We ran r2SCAN meta-GGA on titanium(IV) oxide (P42/nmc, tetragonal) and found that its computed smallest direct gap is 2.970 eV. Experiment gives TiO2 (anatase, I41/amd) a smallest direct gap of 3.5 eV.